Task: estimate the PBEsol result for monoclinic Cu₂Ga₄P₂Se₃S (C2, no. 5).
Answer: G_Hill 37.32 GPa, Hill Young's modulus E_H 96.54 GPa, maximum zone-centre phonon frequency ω_max of the modelled cell 359.9 cm-1, mixing energy relative to CuGa₂PSe₂ and CuGa₂PS₂ in the I-4m2 structure 0.229 meV per atom, ν_H 0.293 and polycrystalline longitudinal elastic wave velocity v_l 5.061 km s⁻¹

Q: What does r²SCAN+D3(BJ) give for an atomically thin sheet of rhombohedral Hf₃SSe₂Te₃ (R3, no. 146) (number of layers: 1)?
A: The electron affinity (EA) is 4.66 eV.

Task: estimate the rev-vdW-DF2 result for monoclinic Pb₄SnSSe₄ (C2/m, no. 12) (remark: doubtful: it includes the strain energy of another functional's geometry).
Answer: heat of formation -0.57 eV atom⁻¹

Task: estimate the PBEsol result for a neutral Ba vacancy (9-fold site) in hexagonal Ba₅Al₅P (P-6m2, no. 187) (44 atoms per supercell, pure elements as reference).
Answer: formation enthalpy 0.87 eV